First-principles data

Q: What does r2SCAN meta-GGA give for the (100) face of PbPdTi [No. 81] (remark: may be polar)?
A: The γ_surf is 1.42 J/m^2.